Calculated properties

* TiSn₃S₈ [R3̄m, No. 166], neutral S-site vacancy (VS) (next to 3 Sn), 24 atoms per supercell, pure elements as reference: PET-OMat-S (machine-learned potential) formation energy 0.94 eV